Computed values

1. ScHf2Sn in Cmcm: r²SCAN density 9.93 g/cm³, energy above competing phases 136 meV/atom, cohesive energy 5.33 eV/atom, states at Fermi level 0.67 per eV per atom
2. LaAu2AlGe in P4/nmm: HSE06 with spin-orbit coupling separation of the Weyl points nearest the Fermi level by HSE06 0.00 Å⁻¹, log10 of the conduction electrons per cm³ at 300 K by HSE06 21.77
3. Li3Sc5S8 in R-3m: r²SCAN volume 17.6 Å³ per atom
4. double perovskite tricalcium tungstate: r²SCAN density 5.17 g/cm³, energy above competing phases 8 meV/atom, cohesive energy 6.19 eV/atom
5. Hf4BN2 in Cmcm: r²SCAN density 13.14 g/cm³, energy above competing phases 57 meV/atom, cohesive energy 7.22 eV/atom, states at Fermi level 0.28 per eV per atom
6. LiMo2O4 in Imma: r2SCAN+U+rVV10 volume 11.7 Å³ per atom
7. Rh5Ge3 in Pbam: the RPA on formation and cohesion (on r2SCAN's orbitals) formation energy by the RPA -0.46 eV per atom, cohesive energy by the RPA 5.45 eV per atom
8. IrAl3 in P6_3/mmc, (0001) face: r²SCAN surface energy 1.52 J/m²
9. hafnium monochloride in R-3m: r2SCAN+D4 bulk modulus 41 GPa
10. HfSnO4 in Cmmm: ensemble Monte Carlo (on r2SCAN's valleys corrected by HSE06) maximum drift velocity of electrons 2.20 10⁷ cm/s, field at which electrons reach 90% of their maximum velocity 420 kV/cm, electron mobility along the field by Monte Carlo 210 cm²/(V s), mean energy of electrons at 300 kV/cm 0.098 eV, mean velocity of electrons over their first 50 nm at 300 kV/cm 1.65 10⁷ cm/s, drift velocity of electrons at 300 kV/cm 1.70 10⁷ cm/s
11. Fe3Co7 in P4/mmm: r2SCAN+rVV10 shear modulus 117 GPa, Young's modulus 296 GPa
12. rock-salt CaTe in Fm-3m, temperature: 300, mass of: Ca, mass: 118.0: Boltzmann equation in r2SCAN, with Ca's mass set to 118 share of the lattice thermal conductivity that is tunnelling between modes at 300 K by the Boltzmann equation in r2SCAN, with one element's mass changed 0.62 %, share of the heat-carrying phonons' scattering that is by four-phonon collisions at 300 K by the Boltzmann equation in r2SCAN, with one element's mass changed 20.5 %, free path beyond which half of the heat is carried at 300 K by the Boltzmann equation in r2SCAN, with one element's mass changed 30.3 nm, lattice thermal conductivity along a at 300 K by the Boltzmann equation in r2SCAN, with one element's mass changed 9.85 W/(m K), lattice thermal conductivity along b at 300 K by the Boltzmann equation in r2SCAN, with one element's mass changed 9.85 W/(m K), lattice thermal conductivity along c at 300 K by the Boltzmann equation in r2SCAN, with one element's mass changed 9.85 W/(m K)